Calculations on an isolated slab with 6 metal-atom layers built from bulk P42/nmc HfO$_{2}$ in the (110) orientation (indexed on a 3.6 × 3.6 × 5.2 Å cell, with 2 × (O added as a peroxide) on each face per 26 Å² cell) with r2SCAN on r2SCAN+rVV10 geometries (remark: not checked against measurements; the bare film was held to its symmetry) yield a reaction energy per O added to the bare film as a peroxide from O$_{2}$ (negative if favourable) of -0.067 eV. Calculations on an isolated slab with 8 metal-atom layers built from bulk ferroelectric Pca21 ZrO$_{2}$ in the (011) orientation (polar axis c, with 1 × (O replaced by N on the positive face and O replaced by F on the negative face) per 38 Å² cell) with one-shot HSE06 on r2SCAN+rVV10 orbitals and geometries (remark: not checked against measurements; rough, as the bare film leaves this phase) yield an energy change from the bare film (per pair of charges put on the faces, taking up HF and NH3 and giving off H2O, negative if favorable) of 1.964 eV. With PBEsol on r2SCAN+rVV10 geometries, we obtain for an isolated slab with 8 metal-atom layers built from bulk P42/nmc Hf$_{0.5}$Zr$_{0.5}$O$_{2}$ in the (112) orientation (indexed on a 3.6 × 3.6 × 5.2 Å cell, Hf and Zr in alternate planes, with 1 × (O replaced by 2 Cl) on each face per 37 Å² cell) (remark: not checked against measurements; the film left that phase as it relaxed, and what it became depends on the search; rough, as the bare film leaves this phase) an E(products) − E(reactants) per O replaced by 2 Cl when the clean slab reacts with HCl and liberates H$_{2}$O of -2.414 eV. With HSE06 on r2SCAN+rVV10 geometries, we obtain for a free-standing (0001) film of 4 cation layers cut from wurtzite (P63mc) ZnO (2×2 cell, with 1 × (O²⁻ added on the positive face and O²⁻ taken off on the negative face) per 36 Å² cell) (remark: not checked against measurements; rough, as the bare film leaves this phase) an E(film with charges on its faces) − E(bare film), per charge pair of 1.402 eV. Calculations on a free-standing (0001) film of 3 cation layers cut from wurtzite (P63mc) GaN (2×2 cell, with 1 × (N³⁻ added on the positive face and N³⁻ taken off on the negative face) per 35 Å² cell) with r2SCAN+rVV10 (remark: not checked against measurements; unsure, as the film's gap is nearly or fully closed in r2SCAN+rVV10; rough, as the bare film leaves this phase) yield an E(film with charges on its faces) − E(bare film), per charge pair of 3.782 eV. Calculations on a freestanding anatase (I41/amd) TiO$_{2}$ (112) slab with 6 cation layers (with 1 NH3 taken up on each face per 29 Å² cell) with r2SCAN+rVV10 yield a binding energy per adsorbed NH$_{3}$ relative to the pristine film (negative for favorable binding) of -1.437 eV.